Simulation summary

trigonal La2RuI2 (space group P-3m1, #164) by r²SCAN+rVV10 -> calculated smallest valence-to-conduction band separation at the same k-point 0.57 eV